Simulation summary

Q: What does HSE give for GaAlSb$_{2}$ (F-43m) (remark: doubtful: it includes the strain energy of another functional's geometry)?
A: The total-energy difference E − E(ordered P-4m2) is -0.470 meV/atom.